At the r2SCAN+rVV10 level, a (111)-oriented tetragonal In2Te surface [#129] shows a work function Φ of 4.4 eV.

According to r2SCAN meta-GGA, a (01-15)-oriented rhombohedral Al3Ca surface [#166] has a work function Φ of 3.4 eV.